Calculations on the recoil ejection of HfF from the surface of amorphous HfO2 after 10.0 per nm² O-to-2 F replacements on the bare surface (outward-normal kick to the whole HfF group incl. shared ligands, 5 Hf-O, 2 Hf-F and 1 F-Hf bonds to the surface, Hf 3.97 Å below the highest atom, 1.19 nm² cell, 0 K, one trajectory, 21.07 eV recoil, departing fragment = kicked atoms plus ligands that stayed on them, minus any that broke away) with r2SCAN molecular dynamics (remark: may be off, as the trajectory didn't conserve energy well; a learned potential made the glass) yield a fragment magnetic moment from atomic-sphere integration, t = 109.79 fs of 0.00 μB, a fragment magnetic moment from atomic-sphere integration, t = 130.51 fs of 0.00 μB, a fragment magnetic moment from atomic-sphere integration, t = 154.87 fs of 0.00 μB, a fragment magnetic moment from atomic-sphere integration, t = 191.81 fs of 0.00 μB, a fragment magnetic moment from atomic-sphere integration, t = 239.66 fs of 0.00 μB and a fragment magnetic moment from atomic-sphere integration, t = 298.92 fs of 0.00 μB.